With HSE06 on r²SCAN geometries, we obtain for an O atom (bonded to 1 In, 1 Ga and 1 Zn; 3.55 Å from the defect) at an O vacancy (charge 0; the missing O was bonded to 1 In, 1 Ga and 1 Zn; nearest metals Ga at 1.5 Å, Zn at 1.7 Å, In at 2.3 Å, Zn at 3.0 Å and Zn at 3.2 Å) in amorphous InGaZnO4 of low density (5.24 g/cm³) (remark: such values missed their lab check; a learned potential made the glass; the structure isn't a minimum in HSE06) a ¹⁷O QCC (C_Q) of -4.07 MHz.